First-principles data

HSE06+D3(BJ) run on In2Sb2TeS5 (No. 8) finished: energy of mixing from InSbS3 and InSbTe3 in the P3m1 structure = 50.49 meV/atom